{"formula": "Ca2Pt4Zn3Sn", "sg": "P-4m2, #115", "case": "Li_Zn (5-fold site), sublattice concentration 1/12", "xc": "HISS", "density of states within about 0.4 eV of the Fermi level [states/eV per atom]": 0.303}
{"formula": "MgSc6Ir5", "sg": "C2/m, #12", "case": "Rh_Ir (site 1 of 3), sublattice concentration 1/10", "xc": "HSE", "density of states within about 0.4 eV of the Fermi level [states/eV per atom]": 0.277}
{"formula": "La4PtSeS2", "sg": "P2/m", "case": "N substituting for S (site 1 of 2), 1 in 8", "xc": "GGA-PBEsol", "density of states within about 0.4 eV of the Fermi level [states/eV per atom]": 0.631}
{"formula": "Cd5Sn3Se8", "sg": "R-3m, #166", "case": "Sn_Cd^{×} (site 2 of 3), 32 atoms/cell", "xc": "GGA-PBEsol", "density of states within about 0.4 eV of the Fermi level [states/eV per atom]": 0.165}
{"formula": "Sr2Au6AgZn", "sg": "C2/m, #12", "case": "V_Au^{×} (site 1 of 2), 30 atoms/cell", "xc": "BLYP", "density of states within about 0.4 eV of the Fermi level [states/eV per atom]": 0.352}
{"formula": "Mo2Ir5Pt", "sg": "Amm2, #38", "case": "Nb_Mo (site 2 of 2), sublattice concentration 1/8", "xc": "r²SCAN", "density of states within about 0.4 eV of the Fermi level [states/eV per atom]": 0.675}
{"formula": "ordered Hf0.25Zr0.25Ti0.5Si2", "sg": "Pm, #6", "xc": "rev-vdW-DF2", "density of states within about 0.4 eV of the Fermi level [states/eV per atom]": 0.282}
{"formula": "LaMn4Se8", "sg": "R-3m, #166", "case": "V_Se^{×} (site 1 of 2), 26 atoms/cell", "xc": "r²SCAN", "density of states within about 0.4 eV of the Fermi level [states/eV per atom]": 0.364, "spin polarisation near the Fermi level [%]": 99.44, "net spin moment of the cell [μB]": 32, "largest spin moment on one atom [μB]": 4.382}
{"formula": "Nb2Mo3", "sg": "P4/mmm, #123", "xc": "BEEF-vdW", "density of states within about 0.4 eV of the Fermi level [states/eV per atom]": 0.633}
{"formula": "C54 TiSi2", "sg": "Fddd", "case": "K substituting for Ti, 6.25% K", "xc": "v2-sregTM", "density of states within about 0.4 eV of the Fermi level [states/eV per atom]": 0.386}
{"formula": "Sn5BiSb4", "sg": "Fmmm, #69", "xc": "SG4", "density of states within about 0.4 eV of the Fermi level [states/eV per atom]": 0.523}
{"formula": "CoNi3Cu2Al6", "sg": "Amm2, #38", "case": "Si_Al (next to 6 Al, 2 Cu and 6 Ni), sublattice concentration 1/12", "xc": "GGA-PBEsol", "density of states within about 0.4 eV of the Fermi level [states/eV per atom]": 0.375}
{"formula": "TiMnTe4", "sg": "P-3m1, #164", "case": "P_Te (next to 3 Ti), sublattice concentration 1/16", "xc": "HSE", "density of states within about 0.4 eV of the Fermi level [states/eV per atom]": 0.281, "spin polarisation near the Fermi level [%]": 51.60, "net spin moment of the cell [μB]": 11.72, "largest spin moment on one atom [μB]": 4.019}
{"formula": "Hf5Ti2C7", "sg": "C2/m", "case": "N substituting for C (site 2 of 4), 1 in 21", "xc": "GGA-PBEsol", "density of states within about 0.4 eV of the Fermi level [states/eV per atom]": 0.148}
{"formula": "H-phase Ti2AlC", "case": "Mg_Ti, sublattice concentration 1/16", "xc": "HSE", "density of states within about 0.4 eV of the Fermi level [states/eV per atom]": 0.288}
{"formula": "Ti3Ta3C4Si2", "sg": "P-3m1, #164", "case": "N_i^{×}, 48 atoms/cell", "xc": "BEEF-vdW", "density of states within about 0.4 eV of the Fermi level [states/eV per atom]": 0.334}